| compound | system | theory | remark | shortest H(molecule)–H(surface) distance [angstrom] | height of the precursor Ru atom above the topmost heavy atom of the undisturbed layer [angstrom] | net QTAIM (Bader) charge of the adsorbed species [e] |
|---|---|---|---|---|---|---|
| methylated amorphous SiO2 as a model for SiOCH, with 2.8 Si–CH3 nm⁻² and 1.4 OH nm⁻² | tricarbonyl(trimethylenemethane)ruthenium adsorbed on a full inhibitor layer of (dimethylamino)dimethyl(octyl)silane (bound by SiMe2(nOct)(NMe2) + H* → SiC10H23* + C2H7N; 0.7 per nm²), 1.45 nm² periodic slab model | r2SCAN+rVV10 | one patch of a glass that a learned potential made; the slab may have a lower form | 2.19 | 2.0 | 0.00 |